DFT results

[GGA-PBE] AsGaSSn in R3m: density = 4.80 g/cm³, energy above competing phases = 98 meV/atom, cohesive energy = 3.26 eV/atom
[r2SCAN+rVV10] Cl3CsSr in P4/mbm: density = 3.14 g/cm³, energy above competing phases = 21 meV/atom, cohesive energy = 4.02 eV/atom